hybrid DFT (HSE06) gives an O vacancy holding one H (charge 0; as H on metal; the missing O was bonded to 1 In, 1 Ga and 1 Zn; nearest metals Ga at 1.7 Å, Zn at 2.2 Å, In at 2.6 Å, Zn at 3.1 Å and Zn at 3.5 Å) in low-density amorphous InGaZnO4 (5.53 g/cm³) (remark: not checked against measurements; a learned potential made the glass) an energy of charge state q minus the mean energy of states q−1 and q+1 (q is never stable when positive) of 0.40 eV.